When a free-standing (100) film of 8 cation layers cut from tetragonal (P42/nmc) HfO2 (indexed on a 3.6 × 3.6 × 5.2 Å cell, with 1 × (O replaced by 2 Cl) on each face per 37 Å² cell) is calculated with r2SCAN+rVV10 (remark: not checked against measurements; it may have no barrier to the lower form; only metastable), the ⟨d(Cl–cation)⟩ for surface Cl bound to 1 cation is 2.42 Å, the average Bader charge q(Cl) at surface sites with 1 nearest-neighbour cation is -0.66 e, the average surface M–O_3c bond length is 2.07 Å and the average Bader charge of surface O_3c is -1.29 e.